Computed values

CoMn2F6 in C2/c
functional: r²SCAN+U
formation enthalpy: -2.72 eV/atom

ThPb in Fm-3m
functional: GGA-PBE
formation enthalpy: -0.26 eV/atom

NiO(OH) (nickel(III) oxyhydroxide) in P2_1/m
functional: r²SCAN+U
formation enthalpy: -1.01 eV/atom
experimental value: NiO(OH) (phase not stated): formation enthalpy = -391.2 kJ/mol (298 K)

CsInI2 in P4/mmm
functional: r²SCAN+rVV10
formation enthalpy: -1.11 eV/atom

AgHgSBr in Pmma
functional: HSE06+D3
formation enthalpy: -0.35 eV/atom

LaIr2SnSi in P4/nmm
functional: r²SCAN
formation enthalpy: -0.93 eV/atom

MgMnSn in P4/nmm
functional: r²SCAN
formation enthalpy: -0.17 eV/atom

BaMgMo2O8 in P-3m1
functional: HSE
formation enthalpy: -2.44 eV/atom